First-principles data

amorphous In-Ga-O (In:Ga = 2:1) containing one interstitial O2 molecule, void-adjacent site where it sits as triplet O2 in charge state 0, one O not bonded to any metal, the other bonded to In at 2.62 Å
functional: DD-PBE0
remark: a learned potential made the glass; not checked against measurements, and a related check on crystals missed; one site in one model
effective correlation energy U_eff: -0.12 eV

O interstitial near the amorphous Al2O3/amorphous InGa3Zn2O8 interface, 0.9 Å into the amorphous InGa3Zn2O8 from interface 2, bonded to 1 Al + 1 Ga + 1 O at charge +2, bonded to 1 Ga + 1 In + 1 Zn at charge -2
functional: TASK
remark: one site in one model; includes a wider rearrangement of the stack; the defect moves or rebonds away from this site; not converged with the cell's size; its depth differs with its charge; the same calculation in HSE06 missed its lab check
U_eff (q = 0): 0.50 eV
U_eff (q = -1): 0.02 eV

interstitial O2 in amorphous InGaZnO_x (In:Ga:Zn = 10:1:1), mean over sites beside voids
functional: r2SCAN
remark: a learned potential made the glass; not checked against measurements, and a related check on crystals missed
effective correlation energy U_eff: 0.17 eV

O vacancy near the interface of the (001) face of monoclinic HfO2 on amorphous SiO2, interface 1, 1.5 Å deep in monoclinic HfO2, 3 bonds to Hf
functional: HSE06
remark: one site in one model; this method missed its lab check
U_eff (q = +1): 0.59 eV
U_eff (q = 0): 1.45 eV
U_eff (q = -1): 0.46 eV

O vacancy close to the interface between Al2O3 and 4H-SiC(0001), 0.8 Å into the amorphous Al2O3 from interface 1, the Si face, (0001), of 4H-SiC against Al2O3, at a site bonded to 1 Al + 1 Si
functional: r2SCAN
remark: one site in one model; includes a wider rearrangement of the stack; a lower structure may be missing; the same calculation in HSE06 missed its lab check
U_eff (q = +1): 0.01 eV

interstitial O in amorphous InGaZnO4 of low density (4.75 g/cm³), at a site where it rests at charge 0 as a peroxide ion, with O bonded to Ga at 1.84 Å, and O bonded to Zn at 1.90 Å, In at 2.18 Å
functional: r2SCAN
remark: a learned potential made the glass; not checked against measurements, and a related check on crystals missed; a single hole may be bound too weakly; one site in one model
effective correlation energy U_eff: -0.32 eV

one N atom replacing one O atom in amorphous In-Ga-Zn oxide (In:Ga:Zn atomic ratio 1:3:2), site: O, original bonds: O–Ga 1.86 Å, O–Ga 1.89 Å, O–In 2.19 Å
functional: HSE06 (relaxed in HSE06)
remark: a learned potential made the glass; not checked against measurements, and a related check on crystals missed; one site in one model; includes a lasting rearrangement of the glass
effective correlation energy U_eff: -0.93 eV

near-interface Si dangling bond with three O neighbours in SiO2/Si(111) (model 2), 1.2 Å deep in a-SiO2, measured from interface 1
functional: HISS
remark: one site in one model; a nearby site is lower; a lower state of another sort isn't counted; the same calculation in HSE06 missed its lab check
U_eff (q = 0): 1.52 eV

substitutional N on the O site in amorphous Ga-Zn-O (Ga:Zn = 1:5), oxygen site, original nearest neighbors: Ga 1.82 Å, Zn 1.94 Å, Zn 2.07 Å, Zn 2.11 Å
functional: DD-PBE0
remark: a learned potential made the glass; not checked against measurements, and a related check on crystals missed; a single hole may be bound too weakly; one site in one model; includes a lasting rearrangement of the glass
effective correlation energy U_eff: -0.47 eV

N vacancy near the Si3N4/polar-GaN interfaces, 3.7 Å deep in a-Si3N4 on Ga-face GaN (0001), interface 1, 3 Si neighbours
functional: HISS
remark: one site in one model; the defect moves or rebonds away from this site; includes a wider rearrangement of the stack; not converged with the cell's size; the same calculation in HSE06 missed its lab check
U_eff (q = 0): -0.75 eV

near-interface H interstitial in nitrided SiO2/4H-SiC on the polar faces, 4.9 Å into the 4H-SiC from interface 1, the Si face, (0001), of 4H-SiC against nitrided SiO2, bonded to 1 C + 1 Si at charge +1, bonded to 4 Si at charge -1
functional: HISS
remark: one site in one model; its depth differs with its charge; the same calculation in HSE06 missed its lab check
U_eff (q = 0): -1.27 eV

V_O near the a-Al2O3/a-SiO2 interface, site with 1 Al and 1 Si neighbors in amorphous SiO2, 1.4 Å away from interface 2
functional: HISS
remark: one site in one model; not converged with the cell's size; the same calculation in HSE06 missed its lab check
U_eff (q = +1): -1.41 eV

interstitial O2 in amorphous InGaZnO_x (In:Ga:Zn = 1:3:6), mean over sites beside voids
functional: r2SCAN
remark: a learned potential made the glass; not checked against measurements, and a related check on crystals missed
effective correlation energy U_eff: 0.01 eV

an O vacancy near the interface of amorphous SiO2 on amorphous InGaZnO4, 0.1 Å into the amorphous SiO2 from interface 2, at a site bonded to 2 In + 1 Si
functional: r2SCAN
remark: one site in one model; a nearby site is lower; a lower state of another sort isn't counted; the same calculation in HSE06 missed its lab check
U_eff (q = +1): -1.08 eV

a-In-Zn-O (In:Zn = 1:1) containing an O_i defect, peroxide-type site, coordination in charge state 0: O_a (Zn 1.96 Å, In 2.13 Å), O_b (Zn 1.92 Å, In 2.35 Å)
functional: r2SCAN
remark: a learned potential made the glass; not checked against measurements, and a related check on crystals missed; a single hole may be bound too weakly; one site in one model; a lower form of another sort isn't counted
effective correlation energy U_eff: -0.31 eV

V_O near the interface of an amorphous Al2O3 layer on bixbyite In2O3(001), 7.3 Å into the bixbyite In2O3 from interface 1, at a site bonded to 4 In
functional: TASK
remark: one site in one model; not converged with the cell's size; the same calculation in HSE06 missed its lab check
U_eff (q = +1): -0.08 eV